Simulation summary

| Crystal | Symmetry | Case | Method | Remark | Result |
|---|---|---|---|---|---|
| stannite Ag2ZnSnS4 | - | +0.5% biaxial strain in the (001) plane | HSE | without LO-TO splitting | highest Γ-point phonon frequency 342 cm⁻¹ |
| SrAl2Te4 | P4/nbm | -3% biaxial strain in the (110) plane | mBJ | - | theoretical bandgap 1.82 eV |